Cu7GaAl4 [P-1], neutral Al vacancy (next to 3 Al, 8 Cu and 1 Ga), 24-atom cell, from the pure elements
functional: TM
remark: doubtful: it includes the strain energy of another functional's geometry
defect formation energy: 1.4 eV

L12 MnPd3 (111) [Pm-3m], 6.7 Å film
functional: r2SCAN
theoretical energy gap: 0.0 eV

Ge3SiC [Cm]
functional: r2SCAN
DOS within ~0.4 eV of EF: 0.043 states/eV per atom

YLuW2N6 [C2/c]
functional: r2SCAN
electron band mass: 1.41 mₑ

Mg2CuAs2O8 [P-1], neutral Mg vacancy, 26-atom cell, from the pure elements
functional: PBEsol+D3(BJ)
remark: doubtful: it includes the strain energy of another functional's geometry
defect formation energy: 8.3 eV

Cs2PoCl2Br4 (101) [I4/mmm], 18.8 Å film
functional: r2SCAN+SOC
remark: doubtful: it includes the strain energy of another functional's geometry
surface energy: 0.1 J m⁻²

manganese monogermanide (MnGe) [P6/mmm], (10-10) surface, 15.9 Å film
functional: PBEsol+DMFT
largest screened d-shell local moment in the paramagnetic phase: 2.581 μB
instantaneous d-shell moment (maximum over sites): 3.008 μB

nickel(II) telluride (NiTe) [R3m], (11-20) surface, 15.5 Å film
functional: PBEsol
DOS within ~0.2 eV of EF: 0.553 states/eV per atom

FrNa2SbS4 (100) [I-42m], 3.7 Å film
functional: HSE06
theoretical energy gap: 3.2 eV

NbSn3S8, neutral Nb-on-Sn antisite (site 1 of 2) in a sheet, 36-atom cell, from the pure elements
functional: HSE06
remark: doubtful: it includes the strain energy of another functional's geometry
defect formation energy: -2.4 eV

Hf3Ti2Ge3 [P63/mcm]
functional: LAK
DOS within ~0.4 eV of EF: 0.500 states/eV per atom

YSc4InN6 [Pm], neutral Sc vacancy (site 4 of 4), 24-atom cell, from the pure elements
functional: LAK
remark: doubtful: it includes the strain energy of another functional's geometry
defect formation energy: 9.9 eV

Ti3S [Cmcm]
functional: PBEsol
mean atomic volume: 15 Å^3/atom

In2Si2TeS5, sheet
functional: HSEsol
direction-averaged hole mass mh (harmonic mean): 0.540 mₑ

CuAl2AsSe2 [F222]
functional: r2SCAN
a: 5.589 Å
b-axis lattice constant: 5.590 Å
c-axis lattice parameter: 16.91 Å
ρ_calc: 4.405 g/cm^3
⟨dNN⟩: 2.423 Å
mean bond length at the As site for 4-fold coordination: 2.438 Å

Ba2CaRuO6 (110) [Fm-3m], 11.7 Å film
functional: vdW-DF2
remark: not the ground state
total magnetic moment per atom: 0.2 Bohr magnetons per atom

Nb3Ru [P4/mmm], neutral Ru on the Nb site (next to 4 Nb and 4 Ru), 32-atom cell
functional: r2SCAN
mean radial displacement of the defect's first coordination shell (positive outward): -0.008 Å
largest displacement of a host atom: 0.049 Å

γ-trititanium pentoxide, Be substitutional on O (site 1 of 3), 1 in 20
functional: r2SCAN
substitution energy E_sub: 6.3 eV

V3PdCu [I4mm], neutral Pd vacancy, 25-atom cell
functional: PBEsol
DOS within ~0.4 eV of EF: 0.921 states/eV per atom

MgNd2TiO6 [P21/c], (010) surface, 5.6 Å film
functional: PBEsol
ionization energy: 3.8 eV

A15 Mo3Ge [Pm-3n], Co substituting for Ge, 1 in 8
functional: LDA
DOS within ~0.4 eV of EF: 0.566 states/eV per atom

Mg3Pd3Ga2 (110) [Cmcm], 7.7 Å film
functional: r2SCAN-L
WF: 3.8 eV

LaOs2GaCuC [P4mm]
functional: r2SCAN
ρ_calc: 11.71 g/cm^3
⟨dNN⟩: 2.286 Å
mean bond length at the Ga site for 5-fold coordination: 2.541 Å
mean bond length at the Cu site for 5-fold coordination: 2.589 Å

BiSb5Te9 [P3m1], neutral Sb vacancy (site 3 of 5), 45-atom cell, from the pure elements
functional: rev-vdW-DF2
remark: doubtful
defect formation energy: 1.8 eV